First-principles data

YMg (P6̄m2, No. 187), neutral Mg-on-Y antisite defect (next to 12 Y), 24-site supercell by PBE+D3(BJ)-ATM+SOC → mean density of states in a window of roughly ±0.4 eV centred on E_F 1.120 states/eV per atom
La2S2Te (Fmmm) by DFT (PBEsol) → frequency of the highest optical mode at Γ in the computed cell 340.1 cm^-1